Calculated properties

| crystal | system | method | remark | ¹⁷O quadrupole coupling constant (C_Q) [MHz] |
|---|---|---|---|---|
| InGaZnO4 with an amorphous structure | O atom (bonded to 2 Ga and 1 Zn; 3.84 Å from the defect) at interstitial H (charge -1; as a hydroxyl; nearest metals Zn at 2.3 Å, Zn at 2.5 Å, Zn at 2.6 Å, In at 2.7 Å and Ga at 3.3 Å) | HSE06 on r2SCAN geometries | such values missed their lab check; a learned potential made the glass; it may ionize in a larger cell; metals trap two of the electrons, and in HSE06 such forms are almost never as stable as charge +1 | 5.83 |